Computed values

BGa₃P₃Sb (No. 156) | DFT (r2SCAN) | calculated bandgap: 0.00 eV
RuIr2Cu (P4/mmm) | HSEsol | calculated bandgap: 0.00 eV